Simulation summary

the second activated complex formed as F⁻ breaks the Nb–O bond of NbO(OH)2-ONbO(OH)2 (a cluster mimicking Nb2O5) in aqueous solution (3 further explicit waters, etchant at 1 mol/L, a path on which the metal first binds the new group; at this point: Nb-O breaks) was studied in ωB97M-V/SMD//B3LYP-D4, where its Nb(central)–O(leaving) Wiberg index equals 0.04, its q_IAO(central Nb) equals 1.86 e and its leaving-oxygen IAO charge equals -0.84 e.